First-principles data

Compound & Space group & System & Method & E$_{surf}$ [J/m2] \\
\hline
cubic Ir$_3$Th & Pm$\bar{3}$m & (2 2 1) surface plane & r²SCAN & 1.65 \\
cubic WTa & Fd$\bar{3}$m & (2 1 0) surface plane & r²SCAN & 3.40 \\
triclinic Sn$_{15}$CH$_{64}$ & P1 & (1 1 $\bar{1}$) surface plane & r2SCAN+rVV10 & 0.09 \\
rhombohedral V$_2$NbC$_2$ & R$\bar{3}$m & (01$\bar{1}$8) surface plane & r²SCAN & 2.28 \\